Simulation summary

At the r²SCAN, harmonic level, LaGe (lanthanum monogermanide) in #63 shows an RMS displacement of Ge along one axis at 298 K (r2SCAN) of 0.0969 Å.

According to r²SCAN, harmonic, Ir3Ge7 in #229 has an RMS displacement of Ge along one axis at 298 K (r2SCAN) of 0.0699 Å.